First-principles data

Task: estimate the r²SCAN+SOC result for holes in Sr₂NBr (R3̄m) (remark: The holes are so heavy that they may hop rather than move in bands, which the calculation assumes).
Answer: Seebeck coefficient α for a doping density of 1e+18/cm³ at 600 K 938 uV/K, Seebeck coefficient α for a doping density of 1e+19/cm³ at 600 K 740 uV/K, Seebeck coefficient α for a doping density of 1e+20/cm³ at 600 K 542 uV/K and Seebeck coefficient α for a doping density of 1e+21/cm³ at 600 K 343 uV/K

Task: estimate the r²SCAN+SOC result for holes in Li₇Sn₂ intermetallic (Cmmm) (remark: The undoped crystal's own electrons and holes change the coefficient by 10 μV/K or more up to 10²⁰ per cm³ at 300 K, up to 10²¹ at 600 K and up to 10²¹ at 900 K, and the second set's often at heavier doping and lower temperature too. Those values, of which some even have their sign reversed, hang on the overlap, and on giving electrons and holes the same relaxation time. r2SCAN can close a real gap. HSE06 gives these bands no gap).
Answer: Seebeck coefficient α for a doping density of 1e+18/cm³ at 600 K -10 uV/K, Seebeck coefficient α for a doping density of 1e+19/cm³ at 600 K -10 uV/K, Seebeck coefficient α for a doping density of 1e+20/cm³ at 600 K -9 uV/K and Seebeck coefficient α for a doping density of 1e+21/cm³ at 600 K -1 uV/K

Task: estimate the HSE06+SOC result for conduction-band electrons in platinum nickel germanide Pt₂NiGe (Fmmm).
Answer: Seebeck coefficient α for a doping density of 1e+18/cm³ at 600 K 29 uV/K, Seebeck coefficient α for a doping density of 1e+19/cm³ at 600 K 28 uV/K, Seebeck coefficient α for a doping density of 1e+20/cm³ at 600 K 24 uV/K and Seebeck coefficient α for a doping density of 1e+21/cm³ at 600 K -23 uV/K

Q: What does HSE06+SOC give for holes in potassium yttrium oxide KYO₂ (R3̄m)?
A: The Seebeck coefficient α for a doping density of 1e+18/cm³ at 600 K is 845 uV/K, the Seebeck coefficient α for a doping density of 1e+19/cm³ at 600 K is 647 uV/K, the Seebeck coefficient α for a doping density of 1e+20/cm³ at 600 K is 450 uV/K and the Seebeck coefficient α for a doping density of 1e+21/cm³ at 600 K is 260 uV/K.

Task: estimate the HSE06+SOC result for holes in Ga₂Se₂S (Cc).
Answer: Seebeck coefficient α for a doping density of 1e+18/cm³ at 600 K 636 uV/K, Seebeck coefficient α for a doping density of 1e+19/cm³ at 600 K 438 uV/K, Seebeck coefficient α for a doping density of 1e+20/cm³ at 600 K 250 uV/K and Seebeck coefficient α for a doping density of 1e+21/cm³ at 600 K 106 uV/K

Task: estimate the r²SCAN+SOC result for holes in 2H-LiNbS2 (P63/mmc) (remark: The undoped crystal's own electrons and holes change the coefficient by 10 μV/K or more up to 10¹⁸ per cm³ at 900 K, and the second set's often at heavier doping and lower temperature too. Those values hang on the gap, and on giving electrons and holes the same relaxation time. r2SCAN usually makes a gap too narrow. HSE06 gives these bands a gap of 1.13 eV).
Answer: Seebeck coefficient α for a doping density of 1e+18/cm³ at 600 K 508 uV/K, Seebeck coefficient α for a doping density of 1e+19/cm³ at 600 K 314 uV/K, Seebeck coefficient α for a doping density of 1e+20/cm³ at 600 K 141 uV/K and Seebeck coefficient α for a doping density of 1e+21/cm³ at 600 K 64 uV/K

Task: estimate the HSE06+SOC result for conduction-band electrons in LBO (LiB₃O₅) (Pna2₁).
Answer: Seebeck coefficient α for a doping density of 1e+18/cm³ at 600 K -715 uV/K, Seebeck coefficient α for a doping density of 1e+19/cm³ at 600 K -518 uV/K, Seebeck coefficient α for a doping density of 1e+20/cm³ at 600 K -326 uV/K and Seebeck coefficient α for a doping density of 1e+21/cm³ at 600 K -152 uV/K

Q: What does HSE06+SOC give for electrons in chalcopyrite CdSnAs2 (I-42d)?
A: The Seebeck coefficient α for a doping density of 1e+18/cm³ at 600 K is -159 uV/K and the Seebeck coefficient α for a doping density of 1e+19/cm³ at 600 K is -66 uV/K.

Task: estimate the HSE06+SOC result for holes in thallium beryllium fluoride Tl₂BeF₄ (Pnma) (remark: The holes are so heavy that they may hop rather than move in bands, which the calculation assumes).
Answer: Seebeck coefficient α for a doping density of 1e+18/cm³ at 600 K 805 uV/K, Seebeck coefficient α for a doping density of 1e+19/cm³ at 600 K 607 uV/K, Seebeck coefficient α for a doping density of 1e+20/cm³ at 600 K 408 uV/K and Seebeck coefficient α for a doping density of 1e+21/cm³ at 600 K 210 uV/K

Task: estimate the r²SCAN+SOC result for holes in Ti₃O₅(OH)₂ (C2/m) (remark: The holes are so heavy that they may hop rather than move in bands, which the calculation assumes).
Answer: Seebeck coefficient α for a doping density of 1e+18/cm³ at 600 K 844 uV/K, Seebeck coefficient α for a doping density of 1e+19/cm³ at 600 K 645 uV/K, Seebeck coefficient α for a doping density of 1e+20/cm³ at 600 K 447 uV/K and Seebeck coefficient α for a doping density of 1e+21/cm³ at 600 K 249 uV/K

Q: What does HSE06+SOC give for holes in KBN2H6 (P21) (remark: The holes are so heavy that they may hop rather than move in bands, which the calculation assumes)?
A: The Seebeck coefficient α for a doping density of 1e+18/cm³ at 600 K is 834 uV/K, the Seebeck coefficient α for a doping density of 1e+19/cm³ at 600 K is 636 uV/K, the Seebeck coefficient α for a doping density of 1e+20/cm³ at 600 K is 437 uV/K and the Seebeck coefficient α for a doping density of 1e+21/cm³ at 600 K is 240 uV/K.

Task: estimate the HSE06+SOC result for conduction-band electrons in Mo₃Se₄S₂ (P3m1).
Answer: Seebeck coefficient α for a doping density of 1e+18/cm³ at 600 K -538 uV/K, Seebeck coefficient α for a doping density of 1e+19/cm³ at 600 K -340 uV/K, Seebeck coefficient α for a doping density of 1e+20/cm³ at 600 K -144 uV/K and Seebeck coefficient α for a doping density of 1e+21/cm³ at 600 K -22 uV/K

Task: estimate the HSE06+SOC result for holes in TiFe4Si3 (P4/mmm).
Answer: Seebeck coefficient α for a doping density of 1e+18/cm³ at 600 K 605 uV/K, Seebeck coefficient α for a doping density of 1e+19/cm³ at 600 K 408 uV/K, Seebeck coefficient α for a doping density of 1e+20/cm³ at 600 K 221 uV/K and Seebeck coefficient α for a doping density of 1e+21/cm³ at 600 K 75 uV/K

Q: What does HSE06+SOC give for conduction-band electrons in La₂Zr₂O₅S₂ (I4/mmm)?
A: The Seebeck coefficient α for a doping density of 1e+18/cm³ at 600 K is -535 uV/K, the Seebeck coefficient α for a doping density of 1e+19/cm³ at 600 K is -337 uV/K, the Seebeck coefficient α for a doping density of 1e+20/cm³ at 600 K is -142 uV/K and the Seebeck coefficient α for a doping density of 1e+21/cm³ at 600 K is -56 uV/K.

Q: What does r²SCAN+SOC give for electrons in Sr2Sn3O8 (C2/m)?
A: The Seebeck coefficient α for a doping density of 1e+18/cm³ at 600 K is -456 uV/K, the Seebeck coefficient α for a doping density of 1e+19/cm³ at 600 K is -262 uV/K and the Seebeck coefficient α for a doping density of 1e+20/cm³ at 600 K is -99 uV/K.

Q: What does r²SCAN+SOC give for holes in orthorhombic La₂Ti₂O₇ (Cmc2₁)?
A: The Seebeck coefficient α for a doping density of 1e+18/cm³ at 600 K is 783 uV/K, the Seebeck coefficient α for a doping density of 1e+19/cm³ at 600 K is 585 uV/K, the Seebeck coefficient α for a doping density of 1e+20/cm³ at 600 K is 387 uV/K and the Seebeck coefficient α for a doping density of 1e+21/cm³ at 600 K is 193 uV/K.

Task: estimate the HSE06+SOC result for conduction-band electrons in hafnium zirconium oxide HfZrO₄ (P4/nbm).
Answer: Seebeck coefficient α for a doping density of 1e+18/cm³ at 600 K -560 uV/K, Seebeck coefficient α for a doping density of 1e+19/cm³ at 600 K -363 uV/K, Seebeck coefficient α for a doping density of 1e+20/cm³ at 600 K -177 uV/K and Seebeck coefficient α for a doping density of 1e+21/cm³ at 600 K -52 uV/K

Task: estimate the HSE06+SOC result for holes in Ba₃Hf₂O₅S₂ (I4/mmm).
Answer: Seebeck coefficient α for a doping density of 1e+18/cm³ at 600 K 756 uV/K, Seebeck coefficient α for a doping density of 1e+19/cm³ at 600 K 558 uV/K, Seebeck coefficient α for a doping density of 1e+20/cm³ at 600 K 361 uV/K and Seebeck coefficient α for a doping density of 1e+21/cm³ at 600 K 167 uV/K

Q: What does HSE06+SOC give for electrons in ZnO (R3m)?
A: The Seebeck coefficient α for a doping density of 1e+19/cm³ at 600 K is -215 uV/K and the Seebeck coefficient α for a doping density of 1e+20/cm³ at 600 K is -72 uV/K.

Q: What does HSE06+SOC give for conduction-band electrons in M-Nb₂O₅?
A: The Seebeck coefficient α for a doping density of 1e+18/cm³ at 600 K is -501 uV/K, the Seebeck coefficient α for a doping density of 1e+19/cm³ at 600 K is -304 uV/K and the Seebeck coefficient α for a doping density of 1e+20/cm³ at 600 K is -123 uV/K.

Q: What does HSE06+SOC give for holes in gold indium telluride AuInTe₂ (I4̄2m)?
A: The Seebeck coefficient α for a doping density of 1e+18/cm³ at 600 K is 666 uV/K, the Seebeck coefficient α for a doping density of 1e+19/cm³ at 600 K is 467 uV/K, the Seebeck coefficient α for a doping density of 1e+20/cm³ at 600 K is 272 uV/K and the Seebeck coefficient α for a doping density of 1e+21/cm³ at 600 K is 104 uV/K.

Task: estimate the HSE06+SOC result for conduction-band electrons in Zr₂Pd₂AlBi intermetallic (I4̄2d).
Answer: Seebeck coefficient α for a doping density of 1e+18/cm³ at 600 K -583 uV/K, Seebeck coefficient α for a doping density of 1e+19/cm³ at 600 K -411 uV/K, Seebeck coefficient α for a doping density of 1e+20/cm³ at 600 K -228 uV/K and Seebeck coefficient α for a doping density of 1e+21/cm³ at 600 K -81 uV/K

Task: estimate the r²SCAN+SOC result for conduction-band electrons in zinc indium sulfide Zn₂In₂S₅ (R3m) (remark: The undoped crystal's own electrons and holes change the coefficient by 10 μV/K or more up to 10¹⁸ per cm³ at 600 K and up to 10¹⁹ at 900 K, and the second set's often at heavier doping and lower temperature too. Those values hang on the gap, and on giving electrons and holes the same relaxation time. r2SCAN usually makes a gap too narrow. HSE06 gives these bands a gap of 0.85 eV).
Answer: Seebeck coefficient α for a doping density of 1e+18/cm³ at 600 K -268 uV/K, Seebeck coefficient α for a doping density of 1e+19/cm³ at 600 K -188 uV/K and Seebeck coefficient α for a doping density of 1e+20/cm³ at 600 K -64 uV/K

Q: What does r²SCAN+SOC give for conduction-band electrons in Ba₆Te₂Se₃S (C2/m)?
A: The Seebeck coefficient α for a doping density of 1e+18/cm³ at 600 K is -586 uV/K, the Seebeck coefficient α for a doping density of 1e+19/cm³ at 600 K is -389 uV/K, the Seebeck coefficient α for a doping density of 1e+20/cm³ at 600 K is -200 uV/K and the Seebeck coefficient α for a doping density of 1e+21/cm³ at 600 K is -60 uV/K.

Q: What does r²SCAN+SOC give for electrons in Ca3Ga2P4 (C2/c)?
A: The Seebeck coefficient α for a doping density of 1e+18/cm³ at 600 K is -711 uV/K, the Seebeck coefficient α for a doping density of 1e+19/cm³ at 600 K is -514 uV/K, the Seebeck coefficient α for a doping density of 1e+20/cm³ at 600 K is -322 uV/K and the Seebeck coefficient α for a doping density of 1e+21/cm³ at 600 K is -150 uV/K.

Q: What does HSE06+SOC give for conduction-band electrons in L11 AgSbTe₂?
A: The Seebeck coefficient α for a doping density of 1e+18/cm³ at 600 K is 27 uV/K, the Seebeck coefficient α for a doping density of 1e+19/cm³ at 600 K is 25 uV/K, the Seebeck coefficient α for a doping density of 1e+20/cm³ at 600 K is 8 uV/K and the Seebeck coefficient α for a doping density of 1e+21/cm³ at 600 K is -55 uV/K.

Q: What does r²SCAN+SOC give for conduction-band electrons in 2H-PbI₂?
A: The Seebeck coefficient α for a doping density of 1e+18/cm³ at 600 K is -517 uV/K, the Seebeck coefficient α for a doping density of 1e+19/cm³ at 600 K is -322 uV/K, the Seebeck coefficient α for a doping density of 1e+20/cm³ at 600 K is -151 uV/K and the Seebeck coefficient α for a doping density of 1e+21/cm³ at 600 K is -40 uV/K.

Task: estimate the HSE06+SOC result for holes in Si₂Te (Cmcm).
Answer: Seebeck coefficient α for a doping density of 1e+18/cm³ at 600 K -12 uV/K, Seebeck coefficient α for a doping density of 1e+19/cm³ at 600 K 27 uV/K, Seebeck coefficient α for a doping density of 1e+20/cm³ at 600 K 120 uV/K and Seebeck coefficient α for a doping density of 1e+21/cm³ at 600 K 44 uV/K

Task: estimate the r²SCAN+SOC result for holes in marcasite-type RuSb₂ (remark: The undoped crystal's own electrons and holes change the coefficient by 10 μV/K or more up to 10¹⁸ per cm³ at 300 K, up to 10²⁰ at 600 K and up to 10²⁰ at 900 K, and the second set's often at heavier doping and lower temperature too. Those values hang on the gap, and on giving electrons and holes the same relaxation time. HSE06 gives these bands a gap of 0.52 eV).
Answer: Seebeck coefficient α for a doping density of 1e+18/cm³ at 600 K 91 uV/K, Seebeck coefficient α for a doping density of 1e+19/cm³ at 600 K 166 uV/K, Seebeck coefficient α for a doping density of 1e+20/cm³ at 600 K 243 uV/K and Seebeck coefficient α for a doping density of 1e+21/cm³ at 600 K 130 uV/K

Task: estimate the r²SCAN+SOC result for conduction-band electrons in magnesium vanadium oxide Mg₄V₂O₉ (P3̄c1) (remark: The electrons are so heavy that they may hop rather than move in bands, which the calculation assumes).
Answer: Seebeck coefficient α for a doping density of 1e+18/cm³ at 600 K -833 uV/K, Seebeck coefficient α for a doping density of 1e+19/cm³ at 600 K -635 uV/K, Seebeck coefficient α for a doping density of 1e+20/cm³ at 600 K -436 uV/K and Seebeck coefficient α for a doping density of 1e+21/cm³ at 600 K -239 uV/K

Q: What does HSE06+SOC give for conduction-band electrons in lutetium bismuth oxide LuBiO₃ (R3c)?
A: The Seebeck coefficient α for a doping density of 1e+18/cm³ at 600 K is -648 uV/K, the Seebeck coefficient α for a doping density of 1e+19/cm³ at 600 K is -450 uV/K, the Seebeck coefficient α for a doping density of 1e+20/cm³ at 600 K is -258 uV/K and the Seebeck coefficient α for a doping density of 1e+21/cm³ at 600 K is -96 uV/K.

Q: What does r²SCAN+SOC give for conduction-band electrons in BeSnAsP (Cc) (remark: The undoped crystal's own electrons and holes change the coefficient by 10 μV/K or more up to 10¹⁸ per cm³ at 900 K, and the second set's often at heavier doping and lower temperature too. Those values hang on the gap, and on giving electrons and holes the same relaxation time. r2SCAN usually makes a gap too narrow. HSE06 gives these bands a gap of 1.34 eV)?
A: The Seebeck coefficient α for a doping density of 1e+18/cm³ at 600 K is -550 uV/K, the Seebeck coefficient α for a doping density of 1e+19/cm³ at 600 K is -353 uV/K, the Seebeck coefficient α for a doping density of 1e+20/cm³ at 600 K is -174 uV/K and the Seebeck coefficient α for a doping density of 1e+21/cm³ at 600 K is -83 uV/K.